Relaxed structures from a DFT study of Re on Al's site in Al4Sb3As (P-43m)

They can include metastable forms and reference structures, such as a clean host or a free molecule. Learned potentials proposed many of the starting structures, and made any amorphous part.

A periodic cell (Al23As6ReSb18, charge +4), relaxed in r2SCAN+rVV10 with forces of up to 0.16 eV/Å left:
48
Lattice="-6.0351 -6.0351 6.0351 -6.0351 6.0351 6.0351 -6.0351 0 -12.0703" pbc="T T T"
Sb -9.051 -0.011 -9.048
Al -7.508 1.389 -7.437
As -6.024 0.011 -6.03
Sb -9.028 3.034 -6.033
As -12.06 6.015 -6.033
Sb -9.159 -3.099 -5.945
Re -10.662 -4.645 -4.636
Al -10.644 1.471 -4.598
Al -7.43 -1.392 -4.547
Al -4.624 1.447 -4.539
Sb -11.93 -3.105 -3.095
Sb -9.078 0.016 -3.052
Sb -15.068 -0.024 -3.022
Sb -3.041 -0.018 -3.003
Sb -12.092 3.044 -3.005
Al -16.625 -1.468 -1.465
Al -13.472 1.383 -1.472
Al -10.548 -1.385 -1.372
Al -4.62 -1.437 -1.438
Al -7.462 1.445 -1.444
Al -10.671 4.594 -1.426
Sb -9.073 -3.08 0.016
As -12.045 0.015 0.01
As -6.049 -0.002 -0.005
Sb -9.008 3.056 -0.032
Al -13.466 -1.442 1.414
Al -7.467 -1.435 1.434
Al -10.558 1.462 1.412
Al -7.474 4.636 1.442
Al -1.487 -1.471 1.453
Al -4.632 1.44 1.461
Sb -6.043 -3.054 3.009
Sb -9.043 -0.011 3.009
Sb -15.141 0.114 2.953
Sb -12.056 2.98 2.968
Sb -6.067 3.032 3.01
Sb -12.069 -2.984 3.054
Al -7.505 -4.582 4.583
Al -10.589 -1.439 4.614
Al -4.689 -1.393 4.556
Al -7.491 1.46 4.579
Al -13.417 1.49 4.664
As -12.037 -0.012 6.047
As -6.041 0.036 6.038
Sb -9.084 3.015 6.016
Sb -9.054 -3.056 6.061
Al -7.478 -1.424 7.414
Al -10.604 1.439 7.477

A periodic cell (Al23As6ReSb18, charge +2, atomic moments summing to 1.7 μB), relaxed in r2SCAN+rVV10 with forces of up to 0.13 eV/Å left:
48
Lattice="-6.0351 -6.0351 6.0351 -6.0351 6.0351 6.0351 -6.0351 0 -12.0703" pbc="T T T"
Sb -9.062 -0.014 -9.028
Al -7.488 1.399 -7.462
Sb -9.088 -3.055 -5.982
As -6.034 0 -6.019
Sb -9.034 3.017 -6.045
Re -10.663 -4.646 -4.641
Al -10.623 1.454 -4.588
Al -4.606 1.462 -4.56
Al -7.455 -1.425 -4.533
Sb -11.996 -3.063 -3.059
Sb -15.063 -0.019 -3.027
Sb -9.049 0.022 -3.022
Sb -3.029 -0.002 -3.016
Sb -12.081 3.019 -3.003
Al -16.621 -1.48 -1.482
Al -13.496 1.399 -1.456
Al -10.55 -1.423 -1.416
Al -4.591 -1.436 -1.439
Al -7.469 1.46 -1.437
Al -10.666 4.588 -1.431
Sb -9.05 -3.035 0.023
As -12.046 -0.002 -0.007
As -6.038 0.002 -0.001
Sb -9.034 3.052 -0.019
Al -13.49 -1.448 1.406
Al -7.471 -1.437 1.449
Al -10.589 1.458 1.426
Al -7.481 4.612 1.449
Al -1.49 -1.481 1.483
Al -4.603 1.44 1.461
Sb -12.082 -2.987 3.036
Sb -6.031 -3.032 3.007
Sb -9.046 0.004 3.008
Sb -15.118 0.062 2.985
Sb -12.039 3.009 3.008
Sb -6.054 3.022 3.01
Al -7.517 -4.552 4.561
Al -10.607 -1.434 4.589
Al -4.653 -1.437 4.59
Al -13.465 1.497 4.628
Al -7.495 1.46 4.577
Sb -9.066 -3.025 6.047
As -12.064 -0.005 6.034
As -6.039 0.028 6.033
Sb -9.063 3.017 6.027
As -6.051 6.011 6.016
Al -7.472 -1.442 7.429
Al -10.611 1.44 7.476

A periodic cell (Al23As6ReSb18), relaxed in r2SCAN+rVV10 with forces of up to 0.15 eV/Å left:
48
Lattice="-6.0351 -6.0351 6.0351 -6.0351 6.0351 6.0351 -6.0351 0 -12.0703" pbc="T T T"
Al -7.496 -1.448 -10.597
Sb -9.059 0.002 -9.033
Al -10.639 -1.437 -7.458
Al -7.481 1.44 -7.467
As -12.06 -6.012 -6.011
Sb -9.087 -3.05 -5.995
As -12.076 0.023 -6.026
As -6.045 -0.001 -6.019
Sb -9.046 3.024 -6.031
Re -10.659 -4.597 -4.606
Al -13.508 -1.437 -4.587
Al -7.493 -1.443 -4.567
Al -10.623 1.462 -4.578
Al -4.603 1.46 -4.573
Sb -12.043 -3.052 -3.047
Sb -6.032 -3.009 -3.006
Sb -15.084 -0.001 -3.01
Sb -9.057 0.012 -3.007
Sb -3.023 0.015 -3.009
Sb -12.076 3.025 -3.003
Al -16.649 -1.449 -1.443
Al -10.615 -1.445 -1.442
Al -4.588 -1.436 -1.435
Al -13.518 1.445 -1.44
Al -7.487 1.463 -1.436
Al -10.639 4.606 -1.44
Sb -9.056 -3.011 0.017
As -12.069 0.001 -0.002
As -6.039 0.012 0.007
Sb -9.057 3.038 0.006
Al -13.521 -1.431 1.445
Al -10.627 1.458 1.447
Al -7.484 -1.435 1.459
Al -4.588 1.454 1.46
Al -7.489 4.606 1.457
Sb -12.084 -2.998 3.03
Sb -6.039 -3.008 3.029
Sb -9.058 0.016 3.025
Sb -15.138 0.052 2.976
Sb -6.042 3.028 3.02
Al -7.494 -4.564 4.593
Al -10.627 -1.433 4.596
Al -13.526 1.468 4.594
Al -7.488 1.465 4.596
Sb -9.061 -3.002 6.044
As -12.085 0.013 6.038
Sb -9.061 3.023 6.051
Al -10.631 1.451 7.496

A periodic cell (Al23As6ReSb18, atomic moments summing to 1.5 μB), relaxed in r2SCAN+rVV10 with forces of up to 0.18 eV/Å left:
48
Lattice="-6.0351 -6.0351 6.0351 -6.0351 6.0351 6.0351 -6.0351 0 -12.0703" pbc="T T T"
Sb -9.058 -0.011 -9.026
Al -7.453 1.449 -7.506
Al -10.624 -1.458 -7.432
As -12.07 0.02 -6.024
As -6.022 0.02 -6.043
Sb -9.023 3.022 -6.041
Sb -9.07 -3.03 -5.917
Re -10.733 -4.697 -4.736
Al -13.482 -1.458 -4.583
Al -7.441 -1.418 -4.571
Al -10.611 1.459 -4.578
Al -4.595 1.474 -4.593
Sb -11.95 -3.054 -3.073
Sb -15.063 -0.015 -2.999
Sb -9.034 0.012 -3.015
Sb -3.041 0.001 -3.038
Sb -12.073 3.024 -2.991
Al -10.609 4.639 -1.476
Al -10.589 -1.44 -1.438
Al -4.577 -1.446 -1.438
Al -13.519 1.446 -1.409
Al -7.472 1.461 -1.442
Sb -9.028 -3.01 0.015
As -12.049 0.002 0.002
As -6.031 -0.001 -0.001
Sb -9.049 3.045 -0.021
Al -10.604 1.463 1.438
Al -7.485 4.593 1.447
Al -13.524 -1.405 1.453
Al -7.46 -1.447 1.463
Al -4.584 1.431 1.452
Sb -12.079 -2.993 3.022
Sb -6.017 -3.023 3.035
Sb -9.045 0.004 3.015
Sb -15.129 0.13 2.955
Sb -12.046 3.023 3.023
Sb -6.043 3.002 3
Al -7.526 -4.568 4.556
Al -10.616 -1.442 4.593
Al -7.482 1.449 4.59
Al -13.495 1.464 4.6
Al -4.578 4.551 4.568
Sb -9.053 -3.012 6.05
As -12.073 -0.004 6.04
Sb -9.08 2.983 6.043
As -6.154 5.942 5.963
Al -10.622 1.418 7.502
Al -7.535 4.534 7.513

A periodic cell (Al23As6ReSb18, charge -2), relaxed in r2SCAN+rVV10 with forces of up to 0.18 eV/Å left:
48
Lattice="-6.0351 -6.0351 6.0351 -6.0351 6.0351 6.0351 -6.0351 0 -12.0703" pbc="T T T"
Al -7.509 -1.475 -10.572
Sb -9.057 -0.001 -9.021
Al -7.435 1.493 -7.523
Al -10.575 -1.478 -7.415
As -6.048 0.004 -6.056
As -12.064 0.004 -6.026
Sb -9.02 3.024 -6.031
Sb -9.152 -3.137 -5.897
Re -10.83 -4.819 -4.812
Al -7.504 -1.473 -4.644
Al -10.609 1.458 -4.58
Al -4.608 1.461 -4.628
Al -13.458 -1.482 -4.546
Sb -11.929 -3.138 -3.138
Sb -3.047 0.021 -3.053
Sb -6.046 -3.007 -3.008
Sb -15.045 -0.014 -2.996
Sb -9.04 -0.012 -3.025
Sb -12.059 3.024 -2.99
Al -16.627 -1.47 -1.455
Al -10.659 -1.473 -1.489
Al -4.57 -1.459 -1.456
Al -7.484 1.455 -1.46
Al -10.584 4.654 -1.489
Al -13.528 1.489 -1.389
Sb -9.043 -3.001 -0.011
As -12.057 0 -0.003
As -6.031 -0.007 -0.016
Sb -9.055 3.031 -0.01
Al -4.576 1.42 1.437
Al -10.633 1.463 1.447
Al -7.476 -1.451 1.452
Al -13.549 -1.38 1.479
Al -7.484 4.582 1.458
Sb -15.187 0.151 2.91
Sb -12.076 -2.998 3.011
Sb -6.009 -3.002 3.024
Sb -9.046 0.013 3.022
Sb -6.019 2.994 3
Al -7.515 -4.543 4.551
Al -10.625 -1.441 4.598
Al -13.542 1.415 4.57
Al -7.469 1.453 4.605
As -6.233 5.884 5.873
Sb -9.053 -3.003 6.044
As -12.081 -0.002 6.051
Sb -9.074 2.983 6.063
Al -10.621 1.404 7.513

A periodic cell (Al23As6ReSb18, charge -2, atomic moments summing to 1.2 μB), relaxed in r2SCAN+rVV10 with forces of up to 0.15 eV/Å left:
48
Lattice="-6.0351 -6.0351 6.0351 -6.0351 6.0351 6.0351 -6.0351 0 -12.0703" pbc="T T T"
Sb -9.038 0.005 -9.041
Al -7.473 1.485 -7.475
Al -10.571 -1.464 -7.443
Sb -9.054 -3.085 -5.976
As -12.06 -0.007 -6.025
As -6.035 0.016 -6.042
Sb -9.056 3.034 -6.021
Re -10.71 -4.611 -4.669
Al -7.48 -1.451 -4.625
Al -10.62 1.464 -4.584
Al -4.587 1.458 -4.601
Al -13.485 -1.462 -4.54
Sb -12.02 -3.07 -3.019
Sb -6.04 -3.005 -3.005
Sb -15.07 0.003 -2.996
Sb -9.056 -0.019 -3.025
Sb -3.018 0.004 -3.036
Sb -12.059 3.038 -3.024
Al -4.567 -1.462 -1.45
Al -7.491 1.441 -1.462
Al -10.605 4.653 -1.49
Al -10.652 -1.449 -1.441
Al -13.5 1.483 -1.431
Sb -9.036 -3.008 -0.002
As -12.063 0.02 0.012
As -6.031 -0.009 -0.016
Sb -9.064 3.029 -0.021
Al -1.447 -1.441 1.439
Al -4.572 1.425 1.432
Al -7.482 4.561 1.449
Al -7.472 -1.451 1.458
Al -13.547 -1.392 1.47
Al -10.628 1.469 1.454
Sb -15.148 0.123 2.941
Sb -12.078 -3.011 3.012
Sb -6.023 -3.01 3.037
Sb -9.054 0.006 3.023
Sb -6.019 2.985 2.997
Al -7.475 -4.602 4.588
Al -10.62 -1.46 4.598
Al -13.523 1.42 4.583
Al -7.467 1.441 4.601
Al -4.593 4.584 4.583
Sb -9.034 -3.017 6.039
As -12.072 -0.014 6.049
As -6.046 6.002 6.009
Sb -9.061 2.987 6.055
Al -10.627 1.424 7.507

A periodic cell (Al23As6ReSb18, charge -4, atomic moments summing to 0.7 μB), relaxed in r2SCAN+rVV10 with forces of up to 0.17 eV/Å left:
48
Lattice="-6.0351 -6.0351 6.0351 -6.0351 6.0351 6.0351 -6.0351 0 -12.0703" pbc="T T T"
Al -7.462 -1.396 -10.599
Sb -9.046 0.02 -9.015
Al -7.465 1.546 -7.498
Al -10.564 -1.48 -7.416
As -6.051 0.04 -6.061
As -12.049 -0.008 -6.017
Sb -9.048 3.068 -6.009
Sb -9.122 -3.139 -5.924
Re -10.761 -4.767 -4.742
Al -7.488 -1.469 -4.669
Al -10.616 1.489 -4.58
Al -4.606 1.466 -4.622
Al -13.46 -1.487 -4.543
Sb -11.962 -3.138 -3.108
Sb -3.046 0.002 -3.067
Sb -6.053 -3.004 -2.997
Sb -15.016 0.006 -2.982
Sb -9.058 -0.032 -3.04
Sb -6.053 3.018 -3.015
Sb -12.04 3.067 -3.005
Al -10.688 -1.472 -1.472
Al -7.498 1.423 -1.464
Al -10.579 4.674 -1.469
Al -4.549 -1.475 -1.446
Al -16.645 -1.41 -1.443
Al -13.494 1.53 -1.394
Sb -9.037 -3.001 -0.013
As -12.056 0.029 0.016
As -6.026 -0.027 -0.025
Sb -9.045 3.018 -0.013
Al -4.578 1.403 1.428
Al -13.547 -1.361 1.496
Al -7.475 -1.44 1.455
Al -10.626 1.476 1.462
Al -7.468 4.559 1.464
Sb -6.009 -2.991 3.026
Sb -9.05 0.01 3.035
Sb -15.149 0.156 2.962
Sb -5.999 2.983 3.012
Al -7.515 -4.561 4.537
Al -10.634 -1.449 4.604
Al -13.507 1.394 4.607
Al -7.457 1.441 4.62
As -6.162 5.988 5.903
Sb -9.052 -3.011 6.042
As -12.042 -0.017 6.091
Sb -9.043 2.989 6.088
Al -10.601 1.402 7.536

A periodic cell (Al23As6ReSb18, charge -3, atomic moments summing to 0.5 μB), relaxed in r2SCAN+rVV10 with forces of up to 0.18 eV/Å left:
48
Lattice="-6.0351 -6.0351 6.0351 -6.0351 6.0351 6.0351 -6.0351 0 -12.0703" pbc="T T T"
Al -7.496 -1.446 -10.589
Sb -9.054 0.007 -9.027
Al -7.455 1.511 -7.515
Al -10.569 -1.474 -7.419
As -6.048 0.022 -6.065
As -12.069 -0.003 -6.025
Sb -9.04 3.034 -6.019
Sb -9.13 -3.138 -5.925
Re -10.793 -4.773 -4.782
Al -7.499 -1.47 -4.669
Al -10.62 1.463 -4.584
Al -4.596 1.455 -4.626
Al -13.469 -1.48 -4.534
Sb -11.963 -3.142 -3.118
Sb -3.033 0.007 -3.056
Sb -6.053 -3.008 -3.015
Sb -15.047 0.001 -2.992
Sb -9.052 -0.032 -3.036
Sb -12.057 3.039 -3.005
Al -10.683 -1.478 -1.486
Al -4.566 -1.474 -1.463
Al -7.496 1.438 -1.468
Al -10.591 4.673 -1.499
Al -16.632 -1.435 -1.437
Al -13.52 1.501 -1.396
Sb -9.041 -3.005 -0.018
As -12.066 0.007 0.001
As -6.032 -0.018 -0.027
Sb -9.068 3.022 -0.02
Al -4.585 1.414 1.43
Al -10.638 1.458 1.449
Al -7.479 -1.456 1.451
Al -13.555 -1.372 1.483
Al -7.481 4.546 1.457
Sb -15.173 0.155 2.918
Sb -12.079 -3.014 3.006
Sb -6.012 -3.005 3.028
Sb -9.054 0.004 3.025
Sb -6.005 2.985 3.006
Al -7.504 -4.561 4.564
Al -10.63 -1.462 4.599
Al -13.529 1.401 4.576
Al -7.469 1.451 4.603
As -6.184 5.922 5.904
Sb -9.05 -3.014 6.044
As -12.078 -0.023 6.06
Sb -9.07 2.979 6.068
Al -10.626 1.403 7.511

A periodic cell (Al23As6ReSb18, charge -3, atomic moments summing to 1.7 μB), relaxed in r2SCAN+rVV10 with forces of up to 0.12 eV/Å left:
48
Lattice="-6.0351 -6.0351 6.0351 -6.0351 6.0351 6.0351 -6.0351 0 -12.0703" pbc="T T T"
Al -10.57 -1.439 -7.474
Al -7.466 1.493 -7.518
As -6.032 0.012 -6.072
Sb -9.099 -3.053 -6.004
Sb -9.059 3.02 -6.039
Al -7.493 -1.45 -4.664
Re -10.673 -4.617 -4.642
Al -4.586 1.433 -4.623
Al -10.628 1.464 -4.594
Al -13.5 -1.442 -4.542
Sb -12.032 -3.05 -3.064
Sb -6.073 -3.014 -3.015
Sb -15.101 0.006 -2.996
Sb -9.065 -0.031 -3.037
Sb -3.02 -0.005 -3.048
Sb -12.07 3.022 -3.022
Sb -6.033 2.99 -3.031
Al -4.576 -1.481 -1.469
Al -10.693 -1.445 -1.457
Al -7.497 1.418 -1.469
Al -10.592 4.609 -1.479
Al -13.539 1.491 -1.424
Sb -9.055 -3.013 -0.028
As -18.096 0.006 -0.004
As -12.095 0.015 0.017
As -6.035 -0.028 -0.027
Sb -9.071 2.978 -0.001
Al -7.488 -1.467 1.442
Al -4.571 1.425 1.408
Al -7.491 4.538 1.445
Al -13.555 -1.427 1.48
Al -10.653 1.445 1.465
Sb -6.037 -3.007 3.033
Sb -9.066 -0.011 3.02
Sb -2.994 0.01 2.985
Sb -15.146 0.051 2.964
Sb -6.015 2.975 2.991
Al -7.463 -4.62 4.596
Al -10.631 -1.477 4.597
Al -13.548 1.388 4.57
Al -7.479 1.441 4.591
Al -4.62 4.59 4.605
Sb -9.032 -3.016 6.028
As -6.035 -0.001 6.03
As -12.081 -0.029 6.051
Sb -9.076 2.977 6.053
Al -7.454 4.592 7.443
Al -10.65 1.421 7.507

A periodic cell (Al23As6ReSb18, charge -1, atomic moments summing to 0.6 μB), relaxed in r2SCAN+rVV10 with forces of up to 0.18 eV/Å left:
48
Lattice="-6.0351 -6.0351 6.0351 -6.0351 6.0351 6.0351 -6.0351 0 -12.0703" pbc="T T T"
Sb -9.062 0.005 -9.023
Al -7.463 1.48 -7.494
Al -10.606 -1.452 -7.423
As -12.072 0.02 -6.014
As -6.041 0.021 -6.036
Sb -9.041 3.034 -6.028
Sb -9.094 -3.059 -5.926
Re -10.716 -4.686 -4.686
Al -7.478 -1.433 -4.597
Al -10.618 1.47 -4.571
Al -4.602 1.476 -4.597
Al -13.487 -1.45 -4.55
Sb -11.981 -3.074 -3.075
Sb -6.037 -3 -3.002
Sb -15.07 0.003 -2.985
Sb -9.048 0.007 -3.012
Sb -3.043 0.018 -3.033
Sb -12.074 3.036 -2.997
Al -10.631 -1.447 -1.452
Al -10.613 4.644 -1.467
Al -4.584 -1.44 -1.439
Al -13.521 1.48 -1.403
Al -7.488 1.466 -1.444
Sb -9.04 -2.997 0.01
As -12.058 0.012 0.006
As -6.038 0.011 0.003
As -0.096 -0.047 -0.041
Sb -9.063 3.043 -0.004
Al -1.486 -1.465 1.475
Al -13.535 -1.398 1.465
Al -7.475 -1.438 1.468
Al -4.584 1.444 1.455
Al -10.627 1.47 1.455
Al -7.492 4.597 1.458
Sb -12.081 -2.99 3.026
Sb -6.028 -3.004 3.046
Sb -9.054 0.017 3.03
Sb -15.134 0.114 2.97
Sb -6.041 3.013 3.013
Al -7.518 -4.568 4.576
Al -10.625 -1.434 4.607
Al -13.517 1.45 4.6
Al -7.482 1.459 4.607
Al -4.593 4.582 4.592
Sb -9.054 -2.998 6.055
As -12.077 0.009 6.059
Sb -9.08 3.001 6.056
Al -10.627 1.434 7.52

A periodic cell (Al23As6ReSb18, charge -1, atomic moments summing to 2.1 μB), relaxed in r2SCAN+rVV10 with forces of up to 0.16 eV/Å left:
48
Lattice="-6.0351 -6.0351 6.0351 -6.0351 6.0351 6.0351 -6.0351 0 -12.0703" pbc="T T T"
Sb -9.055 0.001 -9.022
Al -7.496 1.485 -7.463
Al -10.594 -1.467 -7.422
Sb -9.044 -3.074 -5.95
As -12.069 0.005 -6.015
As -6.043 0.028 -6.037
Sb -9.063 3.049 -6.008
Re -10.751 -4.64 -4.678
Al -7.471 -1.435 -4.595
Al -10.626 1.47 -4.571
Al -4.601 1.468 -4.589
Al -13.494 -1.452 -4.546
Sb -12.033 -3.038 -2.986
Sb -6.029 -2.996 -2.999
Sb -15.076 0.007 -2.991
Sb -9.056 0 -3.013
Sb -3.035 0.006 -3.03
Sb -12.067 3.049 -3.008
Al -10.611 4.668 -1.482
Al -10.633 -1.43 -1.422
Al -4.576 -1.447 -1.435
Al -13.505 1.479 -1.428
Al -7.491 1.455 -1.45
Sb -9.043 -3.001 0.018
As -12.062 0.031 0.018
As -6.039 0 -0.003
Sb -9.066 3.046 -0.021
Al -1.476 -1.45 1.456
Al -13.539 -1.382 1.471
Al -7.474 -1.44 1.469
Al -4.587 1.428 1.451
Al -10.621 1.478 1.457
Al -7.491 4.579 1.452
Sb -12.087 -2.996 3.021
Sb -6.027 -3.007 3.044
Sb -9.057 0.01 3.029
Sb -15.122 0.147 2.963
Sb -6.04 2.993 3.002
Al -7.51 -4.577 4.576
Al -10.624 -1.45 4.603
Al -7.48 1.447 4.606
Al -13.506 1.46 4.608
Al -4.599 4.576 4.571
As -6.11 5.972 5.964
Sb -9.05 -3.011 6.058
As -12.076 -0.004 6.052
Sb -9.073 2.994 6.058
Al -10.63 1.432 7.512

A periodic cell (Al23As6ReSb18, charge +1, atomic moments summing to 0.8 μB), relaxed in r2SCAN+rVV10 with forces of up to 0.15 eV/Å left:
48
Lattice="-6.0351 -6.0351 6.0351 -6.0351 6.0351 6.0351 -6.0351 0 -12.0703" pbc="T T T"
Al -7.512 -1.47 -10.585
Sb -9.06 -0.002 -9.031
Al -7.48 1.419 -7.466
Al -10.597 4.566 -7.499
Sb -9.093 -3.033 -5.979
As -6.032 0.002 -6.021
Sb -9.034 3.022 -6.034
Re -10.673 -4.622 -4.641
Al -10.624 1.458 -4.58
Al -4.599 1.46 -4.566
Al -7.463 -1.434 -4.548
Sb -12.014 -3.039 -3.06
Sb -15.076 -0.006 -3.016
Sb -9.048 0.016 -3.015
Sb -3.022 0.003 -3.009
Sb -12.076 3.026 -2.992
Al -10.578 -1.435 -1.429
Al -4.584 -1.44 -1.433
Al -13.51 1.422 -1.439
Al -7.473 1.458 -1.436
Al -10.635 4.606 -1.437
Sb -9.049 -3.024 0.019
As -12.055 0 -0.002
As -6.034 0.003 0.003
Sb -9.043 3.04 -0.008
Al -13.504 -1.43 1.434
Al -10.602 1.455 1.436
Al -7.474 -1.441 1.453
Al -4.595 1.446 1.459
Al -7.484 4.605 1.451
Sb -12.082 -2.997 3.029
Sb -6.029 -3.018 3.017
Sb -9.048 0.005 3.015
Sb -15.134 0.07 2.971
Sb -12.043 3.016 3.017
Sb -6.046 3.023 3.013
Al -7.506 -4.549 4.573
Al -10.617 -1.437 4.587
Al -4.624 -1.435 4.604
Al -13.491 1.485 4.608
Al -7.491 1.462 4.584
Sb -9.064 -3.011 6.047
As -12.075 0 6.031
As -6.041 0.029 6.037
Sb -9.058 3.016 6.043
As -6.047 6.024 6.031
Al -7.474 -1.433 7.453
Al -10.622 1.443 7.484

A periodic cell (Al23As6ReSb18, charge +1, atomic moments summing to 2.4 μB), relaxed in r2SCAN+rVV10 with forces of up to 0.14 eV/Å left:
48
Lattice="-6.0351 -6.0351 6.0351 -6.0351 6.0351 6.0351 -6.0351 0 -12.0703" pbc="T T T"
Sb -9.063 -0.026 -9.02
Al -7.47 1.43 -7.495
Al -10.656 -1.468 -7.441
As -12.069 0.017 -6.026
As -6.033 0.017 -6.036
Sb -9.034 3.023 -6.048
Sb -9.062 -3.04 -5.917
Re -10.716 -4.714 -4.707
Al -13.486 -1.467 -4.613
Al -10.614 1.455 -4.581
Al -4.607 1.483 -4.586
Al -7.44 -1.412 -4.548
Sb -11.946 -3.052 -3.054
Sb -15.052 -0.028 -3.006
Sb -9.033 0.027 -3.014
Sb -3.054 0.001 -3.046
Sb -12.083 3.024 -3.003
Al -10.647 4.624 -1.466
Al -10.559 -1.423 -1.424
Al -4.585 -1.437 -1.441
Al -13.509 1.427 -1.424
Al -7.467 1.47 -1.44
Sb -9.031 -3.012 0.025
As -12.042 0.006 -0.001
As -6.034 0.004 -0.002
Sb -9.044 3.06 -0.031
Al -13.517 -1.416 1.421
Al -10.592 1.469 1.433
Al -7.487 4.604 1.445
Al -7.459 -1.437 1.462
Al -4.593 1.428 1.461
Sb -12.086 -2.973 3.027
Sb -6.022 -3.034 3.025
Sb -9.043 0.006 3.013
Sb -15.094 0.122 3.001
Sb -12.039 3.019 3.016
Sb -6.055 3.006 2.998
Al -7.542 -4.57 4.541
Al -4.576 4.546 4.55
Al -10.608 -1.434 4.596
Al -13.461 1.489 4.632
Al -7.486 1.451 4.587
Sb -9.06 -3.026 6.049
As -12.059 -0.003 6.049
Sb -9.083 2.991 6.028
As -6.148 5.946 5.952
Al -10.607 1.421 7.499
Al -7.546 4.533 7.505

A periodic cell (Al23As6ReSb18, charge +3, atomic moments summing to 1.1 μB), relaxed in r2SCAN+rVV10 with forces of up to 0.13 eV/Å left:
48
Lattice="-6.0351 -6.0351 6.0351 -6.0351 6.0351 6.0351 -6.0351 0 -12.0703" pbc="T T T"
Al -7.514 1.39 -7.459
Al -10.585 4.552 -7.512
Sb -9.142 -3.081 -5.985
As -6.035 0 -6.035
Sb -9.029 3.026 -6.036
Re -10.671 -4.65 -4.626
Al -10.631 1.465 -4.594
Al -4.62 1.453 -4.561
Al -7.431 -1.41 -4.535
Sb -11.971 -3.078 -3.042
Sb -15.064 -0.019 -3.013
Sb -9.053 0.025 -3.04
Sb -3.029 -0.002 -3.017
Sb -12.092 3.019 -3.006
Al -13.473 1.391 -1.45
Al -10.55 -1.397 -1.406
Al -4.597 -1.433 -1.448
Al -7.463 1.458 -1.439
Al -10.674 4.58 -1.435
Sb -9.058 -3.057 0.011
As -12.038 0.005 0.007
As -6.036 0.001 -0.013
Sb -9.033 3.053 -0.029
Al -13.478 -1.442 1.409
Al -7.458 -1.425 1.442
Al -10.573 1.462 1.425
Al -7.481 4.61 1.443
Al -1.492 -1.478 1.474
Al -4.616 1.438 1.457
Sb -12.075 -2.985 3.043
Sb -6.035 -3.04 3.006
Sb -9.049 -0.004 3.007
Sb -3.034 -0.012 3.031
Sb -15.141 0.08 2.997
Sb -12.039 2.999 2.996
Sb -6.052 3.029 3.007
Al -7.506 -4.569 4.568
Al -10.6 -1.432 4.605
Al -4.67 -1.41 4.583
Al -13.434 1.488 4.639
Al -7.491 1.465 4.572
As -12.053 -0.011 6.046
As -6.044 0.039 6.035
Sb -9.072 3.014 6.019
As -6.042 6.003 6.02
Sb -9.054 -3.038 6.056
Al -7.477 -1.422 7.426
Al -10.603 1.438 7.48

A periodic cell (Al23As6ReSb18, charge +3, atomic moments summing to 2.1 μB), relaxed in r2SCAN+rVV10 with forces of up to 0.16 eV/Å left:
48
Lattice="-6.0351 -6.0351 6.0351 -6.0351 6.0351 6.0351 -6.0351 0 -12.0703" pbc="T T T"
Al -7.516 -1.466 -10.585
Sb -9.068 -0.013 -9.033
Al -7.475 1.4 -7.461
Sb -9.085 -3.051 -5.982
As -6.037 -0.005 -6.019
Sb -9.032 3.005 -6.04
Re -10.662 -4.639 -4.642
Al -10.631 1.441 -4.589
Al -4.6 1.46 -4.565
Al -7.454 -1.425 -4.529
Sb -11.998 -3.053 -3.061
Sb -15.062 -0.016 -3.025
Sb -9.049 0.017 -3.022
Sb -3.028 0 -3.021
Sb -12.082 3.01 -3.004
Sb -6.051 3.033 -3.004
Al -10.548 -1.422 -1.417
Al -4.59 -1.432 -1.437
Al -13.488 1.399 -1.439
Al -7.474 1.45 -1.438
Al -10.67 4.596 -1.421
Sb -9.048 -3.036 0.02
As -12.037 -0.005 -0.003
As -6.04 -0.002 -0.007
Sb -9.038 3.038 -0.018
Al -13.483 -1.43 1.406
Al -7.467 -1.436 1.437
Al -10.59 1.452 1.436
Al -7.477 4.619 1.447
Al -4.622 1.432 1.455
Sb -6.031 -3.038 3.007
Sb -9.031 -0.001 3.02
Sb -15.129 0.065 2.982
Sb -12.035 3.007 3.011
Sb -6.05 3.023 3.012
Al -7.504 -4.567 4.575
Al -10.623 -1.415 4.587
Al -4.657 -1.434 4.598
Al -13.471 1.498 4.619
Al -7.488 1.466 4.58
Sb -9.08 -3.032 6.042
As -12.074 -0.001 6.028
As -6.04 0.03 6.027
Sb -9.055 3.019 6.03
As -6.047 6.007 6.023
Al -7.464 -1.43 7.418
Al -10.617 1.437 7.46
Al -10.594 -1.465 10.594
